Computed values

MACE-MPA-0 (machine-learned potential) gives EuSe<sub>2</sub> (europium diselenide) (I4/mmm) a formation energy of -1.37 eV per atom.